First-principles data

fluorite-type PtSn₂ (Fm3̄m, no. 225) was studied in DFT (r2SCAN), where its calculated band gap equals 0.00 eV. Within hybrid DFT (HSE06), Ge₃Si₃C₂ (Pmm2, no. 25) (at 4.5 GPa) (remark: doubtful) is found to have a calculated band gap of 0.35 eV. MgIr₃ (Imm2, no. 44) (-2.25% biaxial strain in (001), no Poisson relaxation) was studied in hybrid DFT (HSE06), where its calculated band gap equals 0.00 eV. Within r2SCAN+D4, Ga₅N₃As₂ (R3m, no. 160) (at 7.5 GPa) is found to have a calculated band gap of 0.00 eV. Within hybrid DFT (HSE06), Ga₄NAs₂P (P3m1, no. 156) is found to have a calculated band gap of 0.00 eV. Within HISS, Fe₆AlGaGe₄ (Immm, no. 71) is found to have a calculated band gap of 0.00 eV. Within DD-RSH-CAM, barium thioaluminate (Cccm, no. 66) is found to have a calculated band gap of 5.74 eV. Experimentally, BaAl2S4 (cubic, Pa-3) has a band gap of 4.1 eV. SbS2 (C2/m) (-1% biaxial strain in the (001) plane) was studied in rVV10, where its calculated band gap equals 0.66 eV. Within vdW-DF3-opt1, Sc₂SbBi (P6₃/mmc, no. 194) (at 1 GPa) is found to have a calculated band gap of 0.00 eV. Cs₅F₄Br (C2/m, no. 12) was studied in mTASK, where its calculated band gap equals 8.32 eV. Within DFT (r2SCAN), TaCr₇ (I4/mmm, no. 139) is found to have a calculated band gap of 0.00 eV. BaSrCuO₂Se (I4/mmm, no. 139) ((001)-plane biaxial strain: +1.5%) was studied in optB88-vdW, where its calculated band gap equals 0.00 eV.